We ran r²SCAN+U on AgMnInCl₆ (silver manganese indium chloride) (P4₂nm) and found that its highest spin moment in any atom-centred sphere is 4.51 Bohr magnetons and its energy of the most stable non-altermagnetic spin configuration with respect to the most stable altermagnetic one is -1.1 meV per magnetic atom.